First-principles data

| compound | case | functional | remark | result |
|---|---|---|---|---|
| a-InGaZnO4 at a low density of 5.24 g/cm³ | O atom (bonded to 3 In and 1 Ga; 2.72 Å from the defect) at an O vacancy holding one H (charge -1; as H on metal; the missing O was bonded to 1 In, 1 Ga and 1 Zn; nearest metals Ga at 1.8 Å, Zn at 2.1 Å, In at 2.3 Å, Zn at 2.9 Å and Zn at 3.2 Å) | r2SCAN meta-GGA | not checked against measurements; a learned potential made the glass; it may ionize in a larger cell; metals trap two of the electrons, and in HSE06 such forms are almost never as stable as charge +1; without the cell's charged background, about 0.2 eV higher per unit of positive charge; with the core hole its sign may differ | O 1s BE shift (initial state only) vs. mean O BE of the defect-free film -0.09 eV; defect-induced initial-state shift in the O 1s binding energy of the same atom -0.10 eV |
| a free-standing (110) film of 6 cation layers cut from tetragonal (P42/nmc) Hf0.5Zr0.5O2 | indexed on a 3.6 × 3.6 × 5.2 Å cell, Hf and Zr in alternate planes, with 2 × (O replaced by NH) on each face per 26 Å² cell | HSE06 on r2SCAN+rVV10 geometries | not checked against measurements; it may have no barrier to the lower form; only metastable | surface energy per unit area (mean of both faces, relative to the crystal and free NH3 and H2O at 0 K) 2.79 J/m^2; energy with respect to the bulk monoclinic (P21/c) phase and isolated NH3 and H2O molecules at 0 K 885.3 meV per cation; ΔE per O → NH substitution vs. the bare slab (NH3 in, H2O out, negative if favorable) 0.799 eV |